First-principles data

Formula & Space group & System & Method & Average bond length change upon relaxation from the ideal cut [%] & Maximum transverse internuclear separation d$_{max}$ in the wire [Å] \\
\hline
Pt & Fm$\bar{3}$m, #225 & free-standing wire, 0.93 nm across and running along [111],, 31-atom repeat unit & PBEsol & -1.7 & 8.0 \\